Q: What does HSE give for PtS (P42/m) (+1.5% biaxial strain in the (001) plane) (remark: without LO-TO splitting)?
A: The top zone-centre optical mode is 447 cm^-1.

Task: estimate the SevenNet-0 (machine-learned potential) result for Hf2TiN (P63/mmc).
Answer: cell volume per atom 16 Å³ per atom